formula  space group  system  method  ΔM_tot of the cell on adding one B atom [Bohr magnetons]
Sc3Zr5N8  R-3m  interstitial B  r2SCAN  0.00
YHf3N4  P63/mmc, hexagonal  B interstitial (B(i))  r2SCAN  0.00
Sc4In2O9  P-3c1, trigonal  B interstitial (B(i))  r2SCAN  0.00
Co7NiSi16  Fm-3m  interstitial B  r2SCAN  0.00